compound  case  functional  remark  result
the fourth intermediate in the aqueous cleavage of the Hf-O bond of Hf(OH)3-OZr(OH)3 (a cluster model of doped or mixed HfO2) by H3PO4  3 further explicit waters, etchant at 1 mol/L, a path on which the metal first binds the new group; at this point: with the bond whole and a new group other than water on the metal  ωB97M-V/SMD//B3LYP-D4  -  Wiberg bond index of the Hf–O bond to the leaving group 0.24; IAO atomic charge at the Hf centre 1.71 e; leaving O atom charge (IAO) -0.68 e
gaseous C2HCl3  name: trichloroethylene  ωB97X-D3(BJ)  -  shortest carbon–chlorine bond length 1.708 Å; maximum bond length d_max(C–Cl) 1.718 Å; bond length r(C-H) 1.081 Å; carbon–carbon distance 1.326 Å
SiCl4 adsorbed on bare tetragonal W2N(001), of the β-Mo2N type  coverage 0.68 per nm², reacted: split into Si (on W) and 4 × Cl (on W), 4 Si-Cl bonds opened  r2SCAN+rVV10  this method missed its lab check; the surface is metastable, as it has a lower form; other products may be lower  energy change on reactive adsorption of the gas-phase molecule (negative if exothermic) -6.57 eV
gas-phase reaction NH2I → NH2 + I  -  ωB97M-V//PBE0-D3(BJ)  not checked against measurements  enthalpy of bond dissociation at 298 K 173.7 kJ mol⁻¹; reaction Gibbs energy, Δ_rG, at T = 298 K and p = 1 bar 139 kJ mol⁻¹; reaction Gibbs energy, Δ_rG, at T = 500 K and p = 1 bar 115 kJ mol⁻¹; reaction Gibbs energy, Δ_rG, at T = 700 K and p = 1 bar 91 kJ mol⁻¹
gas-phase reaction Rh(acac)(chd) + H2 → RhH(chd) + Hacac  acac: acetylacetonato, chd: 1,3-cyclohexadiene  ωB97M(2)//PBE0-D3(BJ)  not checked against measurements; the saddle lies below the separated products; oxidative addition wasn't searched  one-step barrier height in enthalpy at 298 K with respect to the free reactants 112.9 kJ mol⁻¹
gas-phase ion-pair formation e⁻ + La(OMe)2 → La(OMe)⁺ + OCH3⁻ + e⁻  -  CCSD(T)//ωB97X-D3(BJ)  not checked against measurements  thermochemical threshold E_th(0 K) 8.49 eV
La in place of Zr at the 180° domain wall on (100) in polar orthorhombic (Pca21) ZrO2  with the tetragonal pattern kept and the polar layers in register, charge -1, defect at (0, 0, 0) of the non-polar parent's cell, one defect per 51 Å² of wall  r2SCAN on r2SCAN+rVV10 geometries  not checked against measurements; uncorrected for its images' field, which can attract the wall  absolute energy difference between the two domains 0.007 eV
EtI adsorbed on bare Co(0001)  coverage 1.19 per nm², intact  rev-vdW-DF2  at best metastable, as a reacted form is lower in r2SCAN+rVV10  shortest bond length between an I atom of the adsorbate and an Co atom of the surface 2.61 Å
gas-phase reaction InCl2(NEt2) → InCl2 + NEt2  -  PBE0-D3(BJ)  not checked against measurements  enthalpy of bond dissociation at 298 K 214.9 kJ mol⁻¹; entropy change of the reaction at 298 K and 1 bar 179 J/(mol K)
short-circuited W(110)/Hf₀.₅Zr₀.₅O₂(001)/W(110) capacitor with a polar Pca2_1 film  8-cation-layer monodomain film, cation-ordered, biaxially strained by -2%, sharp interfaces, bcc W electrodes strained to the film lattice, P referenced to cubic fluorite  r2SCAN+rVV10  not checked against measurements  out-of-plane electric field in the film (negative when opposite to the polarization) 1.3 MV/cm
elementary step SiH₃OCH(CH₃)₂* + * → CH₃CH(CH₃)O* + SiH₃* on Si-terminated TiSi₂(111) in the C54 phase  -  RPBE//rev-vdW-DF2  a lower path, on which other bonds change too, may exist; the barrier may be too low, as DFT didn't follow the whole path; DFT didn't follow the whole path; the reactant is unbound in this method, so this means little  activation barrier relative to the adsorbed reactant 1.08 eV
amorphous Al2O3 between TiN(001) electrodes with 5.2 more O per nm²  O atom (bonded to 3 Al at 1.76 to 2.13 Å; 3.8 Å into the amorphous Al2O3 from the electrode's outer plane) in a stack  r²SCAN  one small model of the interface; the stack has a lower, rebuilt form  O Bader charge (ground state) -1.70 e; electron gain on the core-hole atom in bands within about 1 eV of the Fermi level 0.00